Calculated properties

| Compound | System | Method | Remark | Gibbs free energy of the product complex relative to the separated reactants at 25 °C [kJ/mol] |
|---|---|---|---|---|
| Si-Si cleavage reaction between F⁻(aq) and the Si(OH)3-SiH3 cluster model of silicon | 1 M etchant, 3 more waters treated explicitly, associative channel | ωB97M-V/SMD//B3LYP-D4 | this method missed its lab check | -87.1 |
| In-As bond breaking by HBr(aq) in InAs modeled as an In(OH)2(H2O)-AsH2 cluster | 3 additional explicit water molecules, 1 M preassociated etchant, incoming ligand binds to the metal first | LC-ωPBE-D3(BJ)/SMD//B3LYP-D4 | this method missed its lab check; includes the metal's uptake of water; the metal may hold too few waters | -23.8 |